{"formula": "AgGa4Al3", "sg": "C2/m", "xc": "r2SCAN", "average Bader volume of Ag [Å³]": 20.5, "average Bader volume of Ga [Å³]": 18.9, "average Bader volume of Al [Å³]": 13.7}
{"formula": "AgIrAsO6", "sg": "P-31c", "xc": "r2SCAN", "average Bader volume of Ag [Å³]": 15.9, "average Bader volume of Ir [Å³]": 11.2, "average Bader volume of As [Å³]": 6.2, "average Bader volume of O [Å³]": 12.1}
{"formula": "La5Sn", "sg": "C2/m", "xc": "r2SCAN", "average Bader volume of La [Å³]": 32.2, "average Bader volume of Sn [Å³]": 41.2}
{"formula": "BaNbRuAs2", "sg": "I-4m2", "xc": "r2SCAN", "average Bader volume of Ba [Å³]": 26.3, "average Bader volume of Nb [Å³]": 15.0, "average Bader volume of Ru [Å³]": 20.4, "average Bader volume of As [Å³]": 25.5}
{"formula": "Rb3NiH5", "sg": "P4/mbm", "xc": "r2SCAN", "average Bader volume of Rb [Å³]": 29.0, "average Bader volume of Ni [Å³]": 20.7, "average Bader volume of H [Å³]": 12.7}
{"formula": "GdPtGe2", "sg": "Immm", "xc": "r2SCAN", "average Bader volume of Gd [Å³]": 17.6, "average Bader volume of Pt [Å³]": 23.0, "average Bader volume of Ge [Å³]": 18.8}
{"formula": "Zr2Se3S3", "sg": "Pm", "xc": "r2SCAN+rVV10", "average Bader volume of Zr [Å³]": 12.7, "average Bader volume of Se [Å³]": 26.6, "average Bader volume of S [Å³]": 26.0}
{"formula": "LaNi5Ge2", "sg": "Immm", "xc": "r2SCAN", "average Bader volume of La [Å³]": 20.0, "average Bader volume of Ni [Å³]": 13.2, "average Bader volume of Ge [Å³]": 15.1}